Calculated properties

| Formula | Symmetry | System | Functional | Remark | Result |
|---|---|---|---|---|---|
| Pd3Cu | P63/mmc | (0001)-oriented surface, 8.9 Å slab | PBEsol+SOC | - | density of states within about 0.2 eV of the Fermi level 1.257 states/eV per atom |
| In4Sn | P4/nbm | (0 0 1)-oriented surface, 13.1 Å slab | PBEsol | - | work function 4.02 eV |
| ordered In0.125Al0.875N | Cm | V_Al^{0} center (site 1 of 5), 32-atom host supercell | r2SCAN+rVV10 | - | net spin moment of the cell 3 μB; largest spin moment on one atom 0.600 μB |
| CrMn2Al | P4/mmm | - | MACE-MPA-0 (machine-learned potential) | - | shear modulus (Hill average) 98.87 GPa; Young's modulus (Hill average) 238.4 GPa; elastic constant C11 247.6 GPa; elastic constant C12 87.97 GPa; elastic constant C13 77.30 GPa; elastic constant C33 235.4 GPa |
| Pd3Ni | C2/m | Co_Ni center, 1-in-8 replacement | PBEsol | - | density of states within about 0.4 eV of the Fermi level 1.516 states/eV per atom; spin polarisation near the Fermi level -42.34 %; net spin moment of the cell 15.05 μB; largest spin moment on one atom 2.149 μB |
| LaCo | R-3m | Ni substituting for Co, 1 in 14 | HSE06 | - | substitution energy -1.11 eV |
| HfW3Pd4Si4 | Pm | - | PBEsol | - | volume 14.5 Å³/atom |
| Mg3HfPd4 | P4/mmm | neutral Mg-on-Pd antisite (next to 8 Mg and 6 Pd), 32-atom cell | r2SCAN | - | mean outward shift of the defect site's first shell of neighbours 0.055 Å; largest shift of a host atom 0.134 Å |
| strontium aluminum niobate (Sr2AlNbO6) | Fm-3m | Ga_Nb center, 1-in-4 replacement | WC | doubtful: the moment doesn't fit the electron count, so bands are partly filled on this k-mesh | net spin moment of the cell 1.307 μB; largest spin moment on one atom 0.099 μB |
| Ta2Pd9Ga | P4/mmm | V_Ta^{0} center, 24-atom host supercell, chemical potentials taken from the elemental phases | SOGGA | doubtful: it includes the strain energy of another functional's geometry | defect formation energy 2.44 eV |
| MgY2Ni9 | R3m | - | optB88-vdW | - | density of states within about 0.4 eV of the Fermi level 1.016 states/eV per atom; spin polarisation near the Fermi level -13.60 %; largest spin moment on one atom 0.188 μB |
| stannite-type Cu2CdSiTe4 | - | Co_Cu center, 1-in-8 replacement | r2SCAN | - | lattice constant a 6.158 Å; lattice constant c 11.83 Å; mean distance from the doped site to its 4 nearest neighbours 2.556 Å; change in volume per atom 0.144 % |
| InGa2BAs4 | R3m | - | SevenNet-l3i5 (machine-learned potential) | - | elastic constant C44 20.76 GPa; Poisson's ratio (Hill average) 0.340; Vickers hardness (empirical estimate) 3.222 GPa; longitudinal speed of sound in a polycrystal 4.111 km/s; transverse speed of sound in a polycrystal 2.026 km/s; elastic Debye temperature 239.7 K |
| LaAg8Cu4 | C2/m | Pd substituting for Ag (14-fold site), 1 in 16 | PET-MAD-S 1.6 (machine-learned potential) | - | substitution energy -0.63 eV |
| W2B | I4/mcm | Bi substituting for W, 1 in 16 | vdW-DF3-opt1 | doubtful: it includes the strain energy of another functional's geometry | substitution energy 5.19 eV |
| Ba3Au2Zn2P4 | P-3m1 | neutral Ba vacancy (next to 6 Au and 6 P), 33-atom cell, from the pure elements | HSE06 | doubtful: it includes the strain energy of another functional's geometry | defect formation energy 3.57 eV |
| Li3BrI2 | Imm2 | (1 0 0)-oriented surface, 10.9 Å slab | HSE06 | - | surface energy 0.13 J/m2 |
| Zr2Ni2Au | P4/mbm | (1 0 0)-oriented surface, 10.4 Å slab | HSE12s | - | density of states within about 0.2 eV of the Fermi level 0.502 states/eV per atom |
| Zr5TiN6 | P-3m1 | Hf_Ti center, 1-in-4 replacement | HSE06 | - | substitution energy -0.16 eV |
| Ga2AlAsS3 | Cm | - | PBEsol | - | volume 22.4 Å³/atom |
| Sn3Te | P4/mmm | (1 1 0)-oriented surface, 9.2 Å slab | PBEsol | - | theoretical band gap 0.00 eV |
| Sn5S6 | C2/m | - | optB86b-vdW | doubtful: the gap is so narrow that the bands may be inverted | mean electron mass 0.53 m_e |
| FeTi2Si2 | P4/mbm | (1 0 0)-oriented surface, 9.0 Å slab | BEEF-vdW | doubtful | work function 4.30 eV |
| TaMnNi6 | P4/mmm | - | PBEsol | - | density of states within about 0.4 eV of the Fermi level 0.569 states/eV per atom; spin polarisation near the Fermi level 24.69 %; largest spin moment on one atom 3.417 μB |